negatively charged NV center in cubic SiC strained by (+1%, +1%, +1%) with ¹³C and ²⁹Si abundances of 3.55% and 0.5% by r2SCAN hyperfine tensors in a cluster-correlation expansion (single nuclei) → T2* (Ramsey) 0.856 µs